First-principles data

bare Mo(110) surface versus an amorphous Si<sub>3</sub>N<sub>4</sub> surface with 4.3 NH<sub>2</sub> per nm² and 4.3 NH per nm², initial uptake of MoCl5 after the inhibitor imidazole (100 Pa; a full layer wherever it stays), p<sub>precursor</sub> = 10 Pa; transition-state theory on rev-vdW-DF2//r2SCAN+rVV10 (no better than guessing on published processes) (remark: this method missed its lab check on sticking probabilities; first steps on ideal surfaces, not a film's selectivity; one patch of a glass that a learned potential made; the limits are for a further step that takes 1 s or no time; the slab has a lower form; this approach missed its lab check on selectivity; uptake on Mo(110) may be too high; uptake on Si3N4 is rough); lower limit of log10 of the uptake rate on Mo(110) over that on Si3N4 (550 °C): 0.4; upper limit of log10 of the uptake rate on Mo(110) over that on Si3N4 (550 °C): 1.4